Calculations on free carriers (electrons) in AgInTe2 in I-42d with HSE06 + spin-orbit coupling yield a Seebeck coefficient at 300 K (doping 1e+18 per cm³) of -184 μV/K and a Seebeck coefficient at 300 K (doping 1e+19 per cm³) of -60 μV/K.

Calculations on free carriers (electrons) in Ca(AsF6)2 in P-4m2 with r2SCAN + spin-orbit coupling yield a Seebeck coefficient at 300 K (doping 1e+18 per cm³) of -471 μV/K, a Seebeck coefficient at 300 K (doping 1e+19 per cm³) of -276 μV/K, a Seebeck coefficient at 300 K (doping 1e+20 per cm³) of -108 μV/K and a Seebeck coefficient at 300 K (doping 1e+21 per cm³) of -25 μV/K.

Calculations on p-type carriers in Y5ScN6 in C2/m with HSE06 + spin-orbit coupling yield a Seebeck coefficient at 300 K (doping 1e+18 per cm³) of 490 μV/K, a Seebeck coefficient at 300 K (doping 1e+19 per cm³) of 297 μV/K, a Seebeck coefficient at 300 K (doping 1e+20 per cm³) of 138 μV/K and a Seebeck coefficient at 300 K (doping 1e+21 per cm³) of 41 μV/K.

Calculations on p-type carriers in MgGeAs2 in I-42d with r2SCAN + spin-orbit coupling yield a Seebeck coefficient at 300 K (doping 1e+18 per cm³) of 373 μV/K, a Seebeck coefficient at 300 K (doping 1e+19 per cm³) of 204 μV/K, a Seebeck coefficient at 300 K (doping 1e+20 per cm³) of 112 μV/K and a Seebeck coefficient at 300 K (doping 1e+21 per cm³) of 46 μV/K.

Calculations on holes in Pb3GeO5 in P21 with r2SCAN + spin-orbit coupling yield a Seebeck coefficient at 300 K (doping 1e+18 per cm³) of 587 μV/K, a Seebeck coefficient at 300 K (doping 1e+19 per cm³) of 390 μV/K, a Seebeck coefficient at 300 K (doping 1e+20 per cm³) of 206 μV/K and a Seebeck coefficient at 300 K (doping 1e+21 per cm³) of 72 μV/K.

Calculations on p-type carriers in PbPdO2 in Imma with HSE06 + spin-orbit coupling yield a Seebeck coefficient at 300 K (doping 1e+18 per cm³) of 376 μV/K, a Seebeck coefficient at 300 K (doping 1e+19 per cm³) of 187 μV/K and a Seebeck coefficient at 300 K (doping 1e+20 per cm³) of 58 μV/K.

With r2SCAN + spin-orbit coupling, we obtain for electrons in AgBiCr4O14 in I4 (remark: The electrons are so heavy that they may hop rather than move in bands, which the calculation assumes) a Seebeck coefficient at 300 K (doping 1e+18 per cm³) of -744 μV/K, a Seebeck coefficient at 300 K (doping 1e+19 per cm³) of -546 μV/K, a Seebeck coefficient at 300 K (doping 1e+20 per cm³) of -347 μV/K and a Seebeck coefficient at 300 K (doping 1e+21 per cm³) of -146 μV/K.

Calculations on holes in GeF3 in Fm-3m with r2SCAN + spin-orbit coupling yield a Seebeck coefficient at 300 K (doping 1e+18 per cm³) of 717 μV/K, a Seebeck coefficient at 300 K (doping 1e+19 per cm³) of 518 μV/K, a Seebeck coefficient at 300 K (doping 1e+20 per cm³) of 320 μV/K and a Seebeck coefficient at 300 K (doping 1e+21 per cm³) of 121 μV/K.

Calculations on p-type carriers in CdSO4 in Cmcm with r2SCAN + spin-orbit coupling yield a Seebeck coefficient at 300 K (doping 1e+18 per cm³) of 584 μV/K, a Seebeck coefficient at 300 K (doping 1e+19 per cm³) of 388 μV/K, a Seebeck coefficient at 300 K (doping 1e+20 per cm³) of 207 μV/K and a Seebeck coefficient at 300 K (doping 1e+21 per cm³) of 99 μV/K.

With r2SCAN + spin-orbit coupling, we obtain for free carriers (electrons) in SrCa(O2)2 in C2/m a Seebeck coefficient at 300 K (doping 1e+18 per cm³) of -634 μV/K, a Seebeck coefficient at 300 K (doping 1e+19 per cm³) of -436 μV/K, a Seebeck coefficient at 300 K (doping 1e+20 per cm³) of -243 μV/K and a Seebeck coefficient at 300 K (doping 1e+21 per cm³) of -70 μV/K.

With r2SCAN + spin-orbit coupling, we obtain for free carriers (electrons) in Ag3ZrF7 in Cm a Seebeck coefficient at 300 K (doping 1e+18 per cm³) of -448 μV/K, a Seebeck coefficient at 300 K (doping 1e+19 per cm³) of -254 μV/K, a Seebeck coefficient at 300 K (doping 1e+20 per cm³) of -93 μV/K and a Seebeck coefficient at 300 K (doping 1e+21 per cm³) of -22 μV/K.

With HSE06 + spin-orbit coupling, we obtain for free carriers (electrons) in Sr2RuH6 in Fm-3m a Seebeck coefficient at 300 K (doping 1e+18 per cm³) of -554 μV/K, a Seebeck coefficient at 300 K (doping 1e+19 per cm³) of -357 μV/K, a Seebeck coefficient at 300 K (doping 1e+20 per cm³) of -172 μV/K and a Seebeck coefficient at 300 K (doping 1e+21 per cm³) of -52 μV/K.

With r2SCAN + spin-orbit coupling, we obtain for free carriers (electrons) in hexagonal InGaO3 in P6_3/mmc a Seebeck coefficient at 300 K (doping 1e+18 per cm³) of -304 μV/K, a Seebeck coefficient at 300 K (doping 1e+19 per cm³) of -128 μV/K and a Seebeck coefficient at 300 K (doping 1e+20 per cm³) of -34 μV/K.

Calculations on p-type carriers in Ba2TeSe2 in I4/mmm with HSE06 + spin-orbit coupling yield a Seebeck coefficient at 300 K (doping 1e+18 per cm³) of 511 μV/K, a Seebeck coefficient at 300 K (doping 1e+19 per cm³) of 322 μV/K, a Seebeck coefficient at 300 K (doping 1e+20 per cm³) of 191 μV/K and a Seebeck coefficient at 300 K (doping 1e+21 per cm³) of 70 μV/K.

Calculations on holes in InGa2N3 in Cc with r2SCAN + spin-orbit coupling (remark: The undoped crystal's own electrons and holes change the coefficient by 10 μV/K or more up to 10¹⁸ per cm³ at 900 K, and the second set's often at heavier doping and lower temperature too. Those values hang on the gap, and on giving electrons and holes the same relaxation time. r2SCAN usually makes a gap too narrow. HSE06 gives these bands a gap of 1.92 eV) yield a Seebeck coefficient at 300 K (doping 1e+18 per cm³) of 621 μV/K, a Seebeck coefficient at 300 K (doping 1e+19 per cm³) of 424 μV/K, a Seebeck coefficient at 300 K (doping 1e+20 per cm³) of 237 μV/K and a Seebeck coefficient at 300 K (doping 1e+21 per cm³) of 86 μV/K.

With r2SCAN + spin-orbit coupling, we obtain for free carriers (electrons) in Li2O in Fm-3m a Seebeck coefficient at 300 K (doping 1e+18 per cm³) of -508 μV/K, a Seebeck coefficient at 300 K (doping 1e+19 per cm³) of -312 μV/K, a Seebeck coefficient at 300 K (doping 1e+20 per cm³) of -134 μV/K and a Seebeck coefficient at 300 K (doping 1e+21 per cm³) of -34 μV/K.

Calculations on p-type carriers in Pb5Zr3Ti2O15 in Cmm2 with r2SCAN + spin-orbit coupling yield a Seebeck coefficient at 300 K (doping 1e+18 per cm³) of 496 μV/K, a Seebeck coefficient at 300 K (doping 1e+19 per cm³) of 299 μV/K, a Seebeck coefficient at 300 K (doping 1e+20 per cm³) of 120 μV/K and a Seebeck coefficient at 300 K (doping 1e+21 per cm³) of 26 μV/K.

With r2SCAN + spin-orbit coupling, we obtain for electrons in Ga2P3O9F3 in P63/m a Seebeck coefficient at 300 K (doping 1e+18 per cm³) of -417 μV/K, a Seebeck coefficient at 300 K (doping 1e+19 per cm³) of -226 μV/K and a Seebeck coefficient at 300 K (doping 1e+20 per cm³) of -75 μV/K.

With r2SCAN + spin-orbit coupling, we obtain for p-type carriers in double perovskite Ca2GaTaO6 (remark: The holes are so heavy that they may hop rather than move in bands, which the calculation assumes) a Seebeck coefficient at 300 K (doping 1e+18 per cm³) of 762 μV/K, a Seebeck coefficient at 300 K (doping 1e+19 per cm³) of 564 μV/K, a Seebeck coefficient at 300 K (doping 1e+20 per cm³) of 367 μV/K and a Seebeck coefficient at 300 K (doping 1e+21 per cm³) of 182 μV/K.

Calculations on holes in TmCuGe in P63/mmc with r2SCAN + spin-orbit coupling (remark: The undoped crystal's own electrons and holes change the coefficient by 10 μV/K or more up to 10²¹ per cm³ at 300 K, up to 10²¹ at 600 K and up to 10²¹ at 900 K, and the second set's often at heavier doping and lower temperature too. Those values, of which some even have their sign reversed, hang on the overlap, and on giving electrons and holes the same relaxation time. r2SCAN can close a real gap. In the DFT code and without spin-orbit coupling, HSE06 gives these bands no gap) yield a Seebeck coefficient at 300 K (doping 1e+18 per cm³) of -12 μV/K, a Seebeck coefficient at 300 K (doping 1e+19 per cm³) of -12 μV/K, a Seebeck coefficient at 300 K (doping 1e+20 per cm³) of -12 μV/K and a Seebeck coefficient at 300 K (doping 1e+21 per cm³) of -10 μV/K.

Calculations on p-type carriers in Cu2MgTiSe4 in I-42m with HSE06 + spin-orbit coupling yield a Seebeck coefficient at 300 K (doping 1e+18 per cm³) of 667 μV/K, a Seebeck coefficient at 300 K (doping 1e+19 per cm³) of 469 μV/K, a Seebeck coefficient at 300 K (doping 1e+20 per cm³) of 279 μV/K and a Seebeck coefficient at 300 K (doping 1e+21 per cm³) of 122 μV/K.

Calculations on free carriers (electrons) in Ag3BiCd2O6 in C2/m with HSE06 + spin-orbit coupling yield a Seebeck coefficient at 300 K (doping 1e+18 per cm³) of -347 μV/K, a Seebeck coefficient at 300 K (doping 1e+19 per cm³) of -161 μV/K and a Seebeck coefficient at 300 K (doping 1e+20 per cm³) of -48 μV/K.

With HSE06 + spin-orbit coupling, we obtain for electrons in Sr(HSeO3)2 in P-1 a Seebeck coefficient at 300 K (doping 1e+18 per cm³) of -725 μV/K, a Seebeck coefficient at 300 K (doping 1e+19 per cm³) of -527 μV/K, a Seebeck coefficient at 300 K (doping 1e+20 per cm³) of -330 μV/K and a Seebeck coefficient at 300 K (doping 1e+21 per cm³) of -142 μV/K.

Calculations on holes in TlBr2 in Pnna with HSE06 + spin-orbit coupling yield a Seebeck coefficient at 300 K (doping 1e+18 per cm³) of 620 μV/K, a Seebeck coefficient at 300 K (doping 1e+19 per cm³) of 423 μV/K, a Seebeck coefficient at 300 K (doping 1e+20 per cm³) of 235 μV/K and a Seebeck coefficient at 300 K (doping 1e+21 per cm³) of 85 μV/K.